Computed values

Q: What does PBEsol give for ScTaNi4Ga2 [P-6m2]?
A: The E_f is -0.52 eV/atom.

Q: What does LDA give for MoCo2Pt [I4/mmm] (remark: doubtful: it includes the strain energy of another functional's geometry)?
A: The E_f is -0.01 eV/atom.

Task: estimate the PET-OMat-S (machine-learned potential) result for GdAu₂Li [Fm-3m].
Answer: E_f -0.71 eV/atom

Q: What does HSE06 give for Ti₂Co₃Si [P6₃/mmc]?
A: The E_f is -0.28 eV/atom.

Q: What does MS1 give for CeRuBiO [P4/nmm]?
A: The E_f is -1.50 eV/atom.

Task: estimate the PBEsol result for Ti₂Co₄AgIr [P4/mmm].
Answer: E_f -0.25 eV/atom

Task: estimate the r²SCAN+SOC result for Ba5Sr3Ca2Zn2 [Imm2] (remark: doubtful: it includes the strain energy of another functional's geometry).
Answer: E_f -0.05 eV/atom

Task: estimate the r2SCAN result for ScPt₆Ga [P4/mmm].
Answer: E_f -0.81 eV/atom

Q: What does r2SCAN give for Cu₂MnAlO₄ [P-3m1]?
A: The E_f is -1.90 eV/atom.

Q: What does mBEEF give for Ti₆SnBi₂ [P-62m]?
A: The E_f is -0.22 eV/atom.

Q: What does SOGGA give for A15 Mo₃Sn [Pm-3n]?
A: The E_f is -0.03 eV/atom.

Task: estimate the PET-MAD-S 1.6 (machine-learned potential) result for Pb₃ZnS₄ [R-3m].
Answer: E_f -0.65 eV/atom

Task: estimate the HSE06 result for MnCoPdAu₆ [Cm] (remark: doubtful: it includes the strain energy of another functional's geometry).
Answer: E_f -0.21 eV/atom

Q: What does HSE06 give for MoSn₃Se₈ [P-3m1] (remark: doubtful: it includes the strain energy of another functional's geometry)?
A: The E_f is -0.30 eV/atom.

Q: What does RPA@r²SCAN give for YCoF6 [R-3]?
A: The E_f is -3.12 eV/atom.

Task: estimate the LDA result for AuCuIn2Bi4 [P3m1] (remark: doubtful: it includes the strain energy of another functional's geometry).
Answer: E_f 0.10 eV/atom